Simulation summary

Task: estimate the DFT-r2SCAN result for Pd2Pt9Ag in P4/mmm.
Answer: Pd–Pt nearest-neighbor distance 2.77 Å, NN Pt–Pt separation 2.77 Å and Pt–Ag nearest-neighbor distance 2.78 Å

Task: estimate the DFT-r2SCAN result for Sr2MgCu4Ga3 in P-4m2.
Answer: Cu–Ga nearest-neighbor distance 2.47 Å, Mg–Cu nearest-neighbor distance 2.62 Å and Sr–Cu nearest-neighbor distance 3.28 Å

Task: estimate the r2SCAN+rVV10 result for Sr6Sb2PSe in P21/c.
Answer: Sr–P nearest-neighbor distance 2.93 Å, Sr–Se nearest-neighbor distance 3.03 Å and Sr–Sb nearest-neighbor distance 3.31 Å

Q: What does DFT-r2SCAN give for Ti3V3Au2 in No. 155?
A: The Ti–V nearest-neighbor distance is 2.50 Å and the Ti–Au nearest-neighbor distance is 2.77 Å.

Task: estimate the DFT-r2SCAN result for Y3Sc in No. 194.
Answer: NN Y–Y separation 3.49 Å and Y–Sc nearest-neighbor distance 3.50 Å

Task: estimate the DFT-r2SCAN result for Ni3In7 in No. 229.
Answer: Ni–In nearest-neighbor distance 2.65 Å and NN Ni–Ni separation 2.65 Å

Q: What does r2SCAN+rVV10 give for C22H38F6MnN8O4P in No. 2?
A: The Mn–O nearest-neighbor distance is 1.91 Å.

Task: estimate the DFT-r2SCAN result for HfZrIrPd in No. 216.
Answer: Hf–Ir nearest-neighbor distance 2.86 Å, Hf–Pd nearest-neighbor distance 2.86 Å and Zr–Ir nearest-neighbor distance 2.86 Å

Q: What does DFT-r2SCAN give for Ca2ZnGa2 in No. 12?
A: The Zn–Ga nearest-neighbor distance is 2.57 Å, the NN Ga–Ga separation is 2.62 Å and the Ca–Ga nearest-neighbor distance is 3.11 Å.

Task: estimate the DFT-r2SCAN result for CuAu5In2 in No. 55.
Answer: Cu–Au nearest-neighbor distance 2.69 Å and Au–In nearest-neighbor distance 2.82 Å

Task: estimate the r2SCAN+rVV10 result for NaTlGaBr3 in No. 11.
Answer: Ga–Br nearest-neighbor distance 2.57 Å, Na–Br nearest-neighbor distance 2.86 Å and Tl–Br nearest-neighbor distance 3.17 Å

Task: estimate the DFT-r2SCAN result for Na2CrHfS4 in No. 10.
Answer: Cr–S nearest-neighbor distance 2.49 Å, Hf–S nearest-neighbor distance 2.54 Å and Na–S nearest-neighbor distance 2.77 Å